First-principles data

rev-vdW-DF2 gives MgSn2GeO4 in Cm (at 1 GPa) a volume of 14.9 Å³/atom.